wurtzite MnO (P63mc)
functional: a test of r²SCAN+U's magnetic order (no splitting calculated)
HSE06-calculated average altermagnetic (AM) splitting of opposite-spin bands: 0.000 eV

ReOF₂ (Cc)
functional: a study of an altermagnet's splitting in HSE06 (with r²SCAN's k-mesh correction)
HSE06-calculated average altermagnetic (AM) splitting of opposite-spin bands: 0.024 eV

MnBrCl (Pmn2₁)
functional: a study of an altermagnet's splitting in HSE06 (with r²SCAN+U+rVV10's k-mesh correction)
HSE06-calculated average altermagnetic (AM) splitting of opposite-spin bands: 0.073 eV

MnNbS3 (R32)
functional: a study of an altermagnet's splitting in HSE06 (with r²SCAN+rVV10's k-mesh correction)
HSE06-calculated average altermagnetic (AM) splitting of opposite-spin bands: 0.054 eV

MnCuLiF₆ (P4₂nm)
functional: a study of an altermagnet's splitting in HSE06 (with r²SCAN's k-mesh correction)
remark: from a coarse k-mesh
HSE06-calculated average altermagnetic (AM) splitting of opposite-spin bands: 0.032 eV

CuCl2 (Pbca)
functional: a study of an altermagnet's splitting in HSE06 (with r²SCAN's k-mesh correction)
remark: from a coarse k-mesh
HSE06-calculated average altermagnetic (AM) splitting of opposite-spin bands: 0.010 eV

MnNa₂Cl₄ (P4₂/mmc)
functional: a study of an altermagnet's splitting in HSE06 (with r²SCAN+U's k-mesh correction)
remark: from a coarse k-mesh
HSE06-calculated average altermagnetic (AM) splitting of opposite-spin bands: 0.020 eV

MnFe2AlO4(OH)4 (P21)
functional: a study of an altermagnet's splitting in HSE06 (with r²SCAN's k-mesh correction)
remark: from a coarse k-mesh
HSE06-calculated average altermagnetic (AM) splitting of opposite-spin bands: 0.079 eV